{"formula": "monoclinic LaPtNi2", "sg": "C2/m, #12", "case": "v_Ni (q = 0), 36-atom cell, from the pure elements", "xc": "r2SCAN", "E_form [eV]": 1.1}